Computed values

When the band of the O-H stretch of weakly hydrogen-bonded OH bonded to Si (one mode per cell) at the reacting site before the step Si-O-H* + HfCl4 → Si-O-HfCl3* + HCl (earlier: SiCl4 binds at O-H and loses Cl as HCl, then H2O replaces the grafted group's Cl with OH, releasing HCl (three times)) on α-cristobalite SiO2(101) with a single-silanol density of 4.9 nm⁻² (1.6 nm² per periodic cell) is calculated with r²SCAN+rVV10, the average length of the stretching bonds is 0.965 Å, the axial component of the bond's Cartesian interatomic force constant is 48.7 eV/Å² and the H···O hydrogen bond distance is 2.57 Å.